Within r²SCAN+rVV10, a free-standing (101) slab of tetragonal (P42/nmc) ZrO$_2$ with 6 cation layers (bare, 1 Ta_Zr + 1 N_O per 45 Å² cell in the top cation layer, hkl on a = 3.6, b = 3.6, c = 5.2 Å) (remark: not checked against measurements) is found to have a Ta incorporation energy (source: monoclinic TaON, sink: monoclinic ZrO$_2$) of 0.435 eV per Ta and a vacuum-level offset of the doped film minus that of the undoped film (dopant-side face relative to the opposite face) of -0.10 eV.